First-principles data

Within PBEsol, Ge11C in P3m1 (+1.6% isotropic strain within the (0001) plane) is found to have a DOS within ~0.4 eV of EF of 0.100 states/eV per atom, a strain energy of 5.443 meV per atom and a ⟨σ∥⟩ (tension positive) of 2.569 GPa.